Simulation summary

atomic B on the Al-terminated γ-TiAl(110) surface, indices of the four-atom cell, 1.5 B atoms/nm², most stable site / RPBE on rescaled rev-vdW-DF2 geometries (remark: the same calculation in rev-vdW-DF2 missed its lab check on pure metals) / B adsorbate formation energy relative to BH$_{3}$(g) less 3/2 H$_{2}$(g) (negative means exothermic) -0.17 eV
atomic O on the Si/Ti-terminated C54-TiSi2(131) surface, cell axes ordered a < b < c, 1.4 O/nm², global-minimum site / RPBE on rescaled rev-vdW-DF2 geometries (remark: the same calculation in rev-vdW-DF2 missed its lab check on pure metals) / binding energy of O on the surface with respect to gaseous H$_{2}$O − H$_{2}$ (negative when exothermic) -1.53 eV